| Compound | System | Method | Remark | Result |
|---|---|---|---|---|
| c-Si | vacancy adjacent to F in an interstitial position (V$_{Si}$–F$_{i}$), charge -1, Cs symmetry, local vibrational mode: the only one, mainly a stretch of Si-F | RPBE at r2SCAN's lattice | the ground state's spin is unsure | harmonic mode frequency ω (64-site supercell, Brillouin zone sampled at one point) 723 cm-1 |
| hydroxylated α-Al$_{2}$O$_{3}$(0001) with a bridging OH density of 15.3 nm⁻² | band of the O-H stretch of OH bonded to Hf (one mode per cell) at the reacting site after the step O-HfCl3* + H2O → O-HfCl2(OH)* + HCl (earlier: HfCl4 binds at O-H and loses Cl as HCl), 1.4 nm² cell | r2SCAN+rVV10 | such values missed their lab check in r2SCAN+rVV10; the product may have lower forms | ω$_{harm}$ 3847 cm-1; anharmonic frequency (Morse estimate) 3661 cm-1; harmonic wavenumber after deuteration (H → D) 2801 cm-1 |